DFT results

We ran r²SCAN with spin–orbit coupling on Mo3S3Br (space group #148) (cell and coordinates from the r²SCAN meta-GGA) and found that its ρλ along the a axis at constant λ is 38.4 ×10⁻¹⁶ Ω m², its product of bulk resistivity and electron mean free path for current along c, with constant mean free path is 44.6 ×10⁻¹⁶ Ω m² and its ρλ product (constant mean free path, from the direction-averaged conductivity) is 40.2 ×10⁻¹⁶ Ω m².

When the strontium zinc silicide SrZnSi (space group #194) (cell and coordinates from the r²SCAN meta-GGA) is calculated with r²SCAN, the ρλ along the a axis at constant λ is 55.9 ×10⁻¹⁶ Ω m², the product of bulk resistivity and electron mean free path for current along c, with constant mean free path is 174 ×10⁻¹⁶ Ω m² and the ρλ product (constant mean free path, from the direction-averaged conductivity) is 72.2 ×10⁻¹⁶ Ω m².

When rocksalt tin antimonide (space group #225) (cell and coordinates from the r²SCAN meta-GGA) is calculated with r²SCAN with spin–orbit coupling (remark: without dispersion, so weakly bound layers or chains may lie too far apart), the ρλ at constant λ is 10.1 ×10⁻¹⁶ Ω m².

We ran RPBE on nickeline (nickel monoarsenide) (space group #194) (remark: not checked against measurements; the lattice has imaginary phonons at 295 K in one or more functionals) and found that its ρλ along the a axis at constant λ is 8.39 ×10⁻¹⁶ Ω m², its product of bulk resistivity and electron mean free path for current along c, with constant mean free path is 7.92 ×10⁻¹⁶ Ω m² and its direction-averaged ρ₀λ product (constant mean free path approximation) is 8.23 ×10⁻¹⁶ Ω m².

We ran LAK on shandite-type Rh3Tl2S2 (cell and coordinates from the r²SCAN meta-GGA) and found that its ρλ along the a axis at constant λ is 19.7 ×10⁻¹⁶ Ω m², its product of bulk resistivity and electron mean free path for current along c, with constant mean free path is 19.2 ×10⁻¹⁶ Ω m² and its ρλ product (constant mean free path, from the direction-averaged conductivity) is 19.5 ×10⁻¹⁶ Ω m².

When B2 ScZn (cell and coordinates from the r²SCAN meta-GGA) is calculated with r²SCAN, the ρλ at constant λ is 10.6 ×10⁻¹⁶ Ω m².

When NaPd3O4 (space group Pm-3n) (r2SCAN structure) is calculated with LAK, the ρλ at constant λ is 21.8 ×10⁻¹⁶ Ω m².

We ran LAK on B2 ScRu (space group Pm-3m) (remark: not checked against measurements) and found that its ρλ at constant λ is 6.71 ×10⁻¹⁶ Ω m².